First-principles data

compound	case	functional	remark	closest Ni-N separation at the solute atom [Å]	closest Ni-Ru separation at the solute atom [Å]	Bader charge of the Ni solute [e]	local magnetic moment of the Ni solute from Hirshfeld analysis [μB]	volume of the Voronoi polyhedron around the Ni solute [Å³]
Ni at the coincidence interface of Ru(0001) with N-terminated TiN(111)	most stable site, one solute atom per 1.01 nm², matched at 16:13 surface cells, rotated by 13.9°, TiN strained by 0.3% and 0.3%	r²SCAN	an idealized interface, with no sites tried inside the TiN	1.98	2.58	0.24	0.00	12.5